a-Ga-Zn-O (Ga:Zn = 5:1) containing an O_i defect, charge 0, as a peroxide ion, with O bonded to Ga at 1.84 Å, and O bonded to Ga at 1.87 Å, Ga at 1.93 Å
functional: r²SCAN
remark: a learned potential made the glass
d(O–O): 1.486 Å
harmonic frequency of the defect's highest localized mode with the host clamped: 901 1/cm
mean atoms-in-molecules (AIM) charge of that oxygen: -0.70 e

perovskite LaScO3, stress-free, space group Pnma, pseudocubic axes a ≤ b ≤ c
functional: PBEsol
unit-cell dimension a: 4.019 Å
b-axis lattice constant: 4.031 Å
cell parameter along the c axis: 4.031 Å
V/Z: 65.31 Å3

[Cu(NH3)(OH)] (solvent: water), geometry: linear, multiplicity: 1
functional: B3LYP-D4/C-PCM with 12 explicit outer waters
Cu–NH₃ distance (mean): 1.913 Å
average Cu–OH bond length: 1.868 Å
number of solute–outer water hydrogen bonds with the solute as donor: 2
nHB accepted from outer-shell waters: 2

bare Ru(0001) surface, tetrakis(dimethylamido)hafnium adsorbed on a full inhibitor layer of bis(dimethylamino)dimethylsilane (bound by SiMe2(NMe2)2 → SiC6H17N2* + ½ H2; 1.9 per nm²), less one molecule per cell,, lateral cell area: 1.57 nm²
functional: optB88-vdW//r²SCAN+rVV10
remark: not checked against measurements
energy change on adsorption of the intact molecule (negative if bound): -1.35 eV

neutral Ca atom interacting with a neutral In atom in vacuum, lowest-energy state found, zero impact parameter, as a function of c.m. collision energy
functional: scalar-relativistic r²SCAN
remark: not checked against measurements
distance of closest approach r0 at E = 1000 eV: 0.600 Å
distance of closest approach r0 at E = 3000 eV: 0.4081 Å

SiH2Cl* decomposition to SiH2* + Cl* on the Si termination of C49-TiSi2(021) in the a < c < b cell setting
functional: RPBE//rev-vdW-DF2
remark: not checked against measurements
reaction energy relative to isolated adsorbed species, without coadsorbate interactions: -0.11 eV

rupture of the Si–N linkage of Si(OH)3–NHSi(OH)3 (a molecular model of silicon nitride) on reaction with the F⁻ ion in water, 3 added explicit waters, c(etchant) = 1 mol/L, along the associative path
functional: ωB97M-V/SMD//B3LYP-D4
remark: this method missed its lab check
electronic energy of the pre-reaction complex with respect to the separated reactants: -80.1 kJ/mol
electronic energy change from the separated reactants to the first transition state (forming the Si-F bond): -51.8 kJ/mol
electronic energy of the first intermediate (adduct) relative to the separated reactants: -73.3 kJ/mol
electronic energy change from the isolated reactants to transition state 2 (hydrogen transfer): -31.5 kJ/mol
electronic energy change on forming the second intermediate (an adduct) from the isolated reactants: -79.0 kJ/mol
electronic energy at the third saddle point (breaking Si···N bond, transfer of H) with the separated reactants taken as zero: -56.5 kJ/mol

AsH3 adsorbed on hydroxylated rutile SnO2(110), with 4.7 terminal OH and 4.7 bridging OH per nm², coverage 0.78 per nm², intact
functional: rev-vdW-DF2//r²SCAN+rVV10
remark: not checked against measurements; depends on the slab's thickness
adsorption energy E_ads (negative = exothermic): -0.23 eV

reaction ZrF2(OH)2(g) + e⁻ → ZrF2(OH)⁻(g) + OH(g)
functional: r²SCAN-D4//ωB97X-D3(BJ)
remark: not checked against measurements
reaction threshold energy from thermochemistry at 0 K: 4.76 eV

Al3Ti (titanium trialuminide) [I4/mmm, no. 139], randomly located oxygen interstitial defects (O_i), D0_22 phase, defect concentration 12.0 per 100 lattice sites, no lattice vibrations, isotropic average
functional: LDA + Kubo-Greenwood on PBEsol geometries
remark: not checked against measurements
residual (zero-temperature) resistivity: 180 μΩ cm
specific residual resistivity of the defects ρ0/c: 15 μΩ cm per % of sites

Si-N bond scission by aqueous H2SO4 in Si(OH)3-NHSiH3 (a model cluster for Si3N4), reactants plus 3 explicit H2O, preformed etchant complex conc. 1 M, associative mechanism
functional: ωB97M-V/SMD//B3LYP-D4
remark: this method missed its lab check; the change with temperature is unreliable; ωB97M-V's Si-N barriers are far below those from measured etch rates
largest free energy barrier at 80 °C measured from the reactants or any preceding minimum: 41.0 kJ/mol
log₁₀(k_TST/s⁻¹) per bond (80 °C, [preassociated etchant] = 1 M): 6.8
largest free energy barrier at 160 °C measured from the reactants or any preceding minimum: 58.6 kJ/mol
log₁₀(k_TST/s⁻¹) per bond (160 °C, [preassociated etchant] = 1 M): 5.9

interstitial O in a stack of monoclinic HfO2(001) between TaC(001) electrodes, 2.1 Å from the electrode's outer plane at interface 2, 7.5×10¹³ per cm²
functional: LAK
remark: one site in one model; only its sign was checked against measurements
electron Schottky barrier shift (positive if the effective work function rises): 0.15 eV

the gas-phase reaction Mn(MeCp)(CO)3 + NH3 → Mn(NH2)(CO)3 + MeCpH
functional: ωB97M(2)//PBE0-D3(BJ)
remark: not checked against measurements; far from the other functionals
molar enthalpy of reaction, Δ_rH_m, at 298 K: 313.4 kJ/mol

wurtzite AlN [P63mc], interstitial N, charge +2, spin 1/2, about C1 symmetry, nucleus: Al with 4 N at 1.86 to 1.90 Å, 4.46 Å from the atom with the most spin
functional: PBEsol on HSE06 geometries
remark: the isotropic part lacks core polarization
²⁷Al isotropic hyperfine coupling constant: 7.42 MHz
²⁷Al anisotropic hyperfine constant b (A∥ = a + 2b): 1.09 MHz

InGaZnO4 (amorphous, low density, 5.53 g/cm³), Ga atom (bonded to 4 O at 1.82 to 1.89 Å), undefected host, quenched structure no. 7
functional: LAK on r²SCAN geometries
remark: such values missed their lab check; a learned potential made the glass
C_Q(⁷¹Ga): 13.9 MHz

β-Ga2O3 [C2/m], Cr on Ga's site, charge +1, spin 1, on the Ga site with 6 O at a mean 2.00 Å, about Cs symmetry, nucleus: O with 2 Ga at 1.86 to 2.01 Å and 1 Cr at 1.88 Å, 1.88 Å from the atom with the most spin, mean of 2 alike
functional: PBEsol on HSE06 geometries
¹⁷O isotropic hyperfine coupling constant: 1.60 MHz
anisotropic part b of the ¹⁷O hyperfine interaction (A∥ = a_iso + 2b): 1.97 MHz
oxygen-17 quadrupole coupling constant (QCC): 3.66 MHz
net unpaired spin inside the atomic Voronoi polyhedron: 0.020 electrons